Calculated properties

[rev-vdW-DF2] Al(CH3)F(ads) → Al(CH3)(ads) + F(ads) on the Mo(110) surface (remark: this method puts whole depositions too far uphill): reaction energy relative to isolated adsorbed species, without coadsorbate interactions = 0.15 eV